Calculated properties

With optB88-vdW//rev-vdW-DF2, we obtain for an adlayer of NO on Ru(10-11) (0.93 nm² cell) (remark: a forced packing, past saturation) an average E_ads at 16.2 adsorbates/nm², negative for exothermic adsorption of -2.03 eV. Calculations on an adlayer of NO on Mo(110) (1.12 nm² cell) with rev-vdW-DF2 (remark: at best metastable in rev-vdW-DF2; lies above a mixture of thinner and denser layers in rev-vdW-DF2) yield an average E_ads at 15.2 adsorbates/nm², negative for exothermic adsorption of -2.47 eV.